Calculated properties

Crystal & Symmetry & Functional & Remark & Seebeck coefficient at zero doping and 300 K with 1/τ(E) ∝ DOS(E) [μV K⁻¹] & Seebeck coefficient at zero doping and 600 K with 1/τ(E) ∝ DOS(E) [μV K⁻¹] & Seebeck coefficient at zero doping and 900 K with 1/τ(E) ∝ DOS(E) [μV K⁻¹] \\
\hline
Cu2InGaTe2Se2 & C2 & r2SCAN + spin-orbit coupling & The undoped crystal's own electrons and holes change the coefficient by 10 μV/K or more up to 10¹⁹ per cm³ at 600 K and up to 10¹⁹ at 900 K, and the second set's often at heavier doping and lower temperature too. Those values, of which some even have their sign reversed, hang on the gap, and on giving electrons and holes the same relaxation time. r2SCAN usually makes a gap too narrow. HSE06 gives these bands a gap of 0.84 eV & -436 & -209 & -138 \\